Computed values

formula	symmetry	functional	elastic constant (C44) [GPa]	elastic constant (C55) [GPa]	elastic constant (C66) [GPa]	elastic constant (C15) [GPa]	elastic constant (C25) [GPa]	elastic constant (C35) [GPa]
Rb2AgSbS4	#14	r2SCAN+rVV10	11.2	12.6	12.1	-2.9	1.8	7.9